Simulation summary

[DD-PBE0 on HSE06 geometries] bixbyite In2O3 in Ia-3, Bi on In's site, charge +1, spin 1/2, on the In site with 6 O at a mean 2.19 Å, about C2 symmetry, nucleus: Bi with 6 O at 2.17 to 2.25 Å, part of the defect and with the most spin (remark: the isotropic part lacks core polarization): Fermi contact hyperfine coupling of ²⁰⁹Bi = 26074 MHz, anisotropic ²⁰⁹Bi hyperfine constant b (A∥ = a + 2b) = 10.3 MHz
[HSE] anatase TiO2, Bi-on-Ti substitution (Bi_Ti), charge 0, spin 1/2, about D2d symmetry, nucleus: Bi with 6 O at 2.11 to 2.18 Å, part of the defect and with the most spin (remark: this charge is never the stable one; the isotropic part lacks core polarization): Fermi contact hyperfine coupling of ²⁰⁹Bi = 29343 MHz, anisotropic ²⁰⁹Bi hyperfine constant b (A∥ = a + 2b) = -9.78 MHz